With DFT (r2SCAN), we obtain for SiGe (F-43m) with O on 3.12% of the Ge sites (7.3×10²⁰ cm⁻³) (ordered alloy, periodic array of neutral dopants, at the undoped r2SCAN lattice, site symmetry mm2, no spin-orbit coupling) (remark: not checked against measurements) a shift on doping of the fourth-lowest level into which the valence band edge splits of 0.657 eV and a spectral weight of the fourth-lowest level into which the valence band edge splits of 14 %.